Simulation summary

Calculations on a Ga atom (bonded to 4 O; 2.89 Å from the defect) at an O vacancy holding two H (charge 0; as two H on metals; the missing O was bonded to 2 In and 1 Ga; nearest metals In at 1.8 Å, In at 2.1 Å, Ga at 2.9 Å, In at 3.2 Å and In at 3.5 Å) in In-Ga-Zn oxide (amorphous, 10:1:1 metal atomic ratio) with r2SCAN (remark: such values missed their lab check; a learned potential made the glass) yield a NQCC C_Q for Ga-71 of 21.2 MHz and an electric field gradient asymmetry parameter of 0.55.
With r2SCAN, we obtain for the point defect Ru_In in bixbyite indium oxide [Ia-3, cubic] (In sublattice position coordinated by 6 O atoms, mean separation 2.18 Å, total spin magnetization 2 μB (charge state +1), 1 μB (charge state 0)) (remark: one charge would lose its carrier to a band; this method missed its lab check) a trap level E_t − E_v (+/0) of 1.97 eV and a trap depth E_c − E_t (+/0) of -0.31 eV.